Computed values

* MgNb2Rh3 [P4/mmm]: r2SCAN formation enthalpy -0.5 eV per atom
* ordered K₀.₅Na₀.₅MgP [P4mm]: r2SCAN cell parameter a 4.381 Å, length of lattice vector c 7.283 Å
* Ge₃Te₄ [C2/m]: LDA average DOS within approximately ±0.2 eV of the Fermi level 0.434 states/eV per atom
* LaBrI2 [P21/m], (010) surface, 11.4 Å film: PBEsol ionization potential 5.9 eV
* Y3Cu2In3 [P-62m], (10-10) surface, 12.9 Å film: HSE06 (remark: doubtful: it includes the strain energy of another functional's geometry) surface energy per unit area 1.4 J m-2
* AgCu₇ [Cmmm], neutral Ag-on-Cu antisite (Ag(Cu)) (site 2 of 3), in the copper-rich limit, using a cell of 32 atoms: BLYP (remark: doubtful: it includes the strain energy of another functional's geometry) E_form 0.2 eV
* SrCaSn [F4̄3m]: WC me* 0.44 m0
* Y₄ScAs₅ [I4/m], Ti atom occupying a Sc lattice site (Ti(Sc)), 1/4 substitution: PET-OMAD-S (machine-learned potential) substitution energy 1.4 eV